compound & symmetry & system & method & result \\
\hline
ordered Ga$_{0.5}$Al$_{0.5}$P$_{0.5}$Sb$_{0.5}$ & P$\bar{4}$m2, tetragonal & - & r2SCAN & wavenumber of the lowest-lying optical phonon at the Brillouin zone centre (negative if imaginary) 58.41 cm^-1; κ$_l$,avg (300 K) 25.85 W m-1 K-1; κ$_L$ (⊥ c, 300 K) 29.63 W m-1 K-1; c-axis lattice thermal conductivity at room temperature 18.29 W m-1 K-1; lattice thermal conductivity (κ$_{xx}$ + κ$_{yy}$ + κ$_{zz}$)/3 at room temperature with one isotope per element 26.60 W m-1 K-1 \\
YAuIn$_5$ & P4/mmm, tetragonal & - & HSE06 & wavenumber of the lowest-lying optical phonon at the Brillouin zone centre (negative if imaginary) 51.41 cm^-1 \\
La2PtS & R-3m & - & PET-OMat-S (machine-learned potential) & wavenumber of the lowest-lying optical phonon at the Brillouin zone centre (negative if imaginary) 61.41 cm^-1 \\
In3GaSe2S2 & Cm & at 3 GPa & HSE06+D3(BJ) & wavenumber of the lowest-lying optical phonon at the Brillouin zone centre (negative if imaginary) 52.23 cm^-1 \\